First-principles data

NbMoFe4 [F-43m] | DFT (r2SCAN) | CIELAB lightness L* 82 | a* value 0.00 | b* value 1 | C* (CIELAB color) 1
Ca2PtGe2 [C2/m] | DFT (r2SCAN) | CIELAB lightness L* 70 | a* value 3 | b* value -2 | C* (CIELAB color) 4
Sc2Zn2Ga [Cmmm] | DFT (r2SCAN) | CIELAB lightness L* 73 | a* value 5 | b* value 0.00 | C* (CIELAB color) 5
ditantalum carbide (Ta2C) [Pbcn] | DFT (r2SCAN) | CIELAB lightness L* 75 | a* value 2 | b* value 2 | C* (CIELAB color) 3
Ca2Ir2In [C2/c] | DFT (r2SCAN) | CIELAB lightness L* 74 | a* value 0.00 | b* value -1 | C* (CIELAB color) 1
BaCaMg2Au4 [R-3m] | DFT (r2SCAN) | CIELAB lightness L* 81 | a* value -1 | b* value 2 | C* (CIELAB color) 2
Y3GeS2 [P-3m1] | DFT (r2SCAN) | CIELAB lightness L* 65 | a* value 2 | b* value 6 | C* (CIELAB color) 6
Ba2Pd4Zn3Ga [P-4m2] | DFT (r2SCAN) | CIELAB lightness L* 83 | a* value -3 | b* value 11 | C* (CIELAB color) 11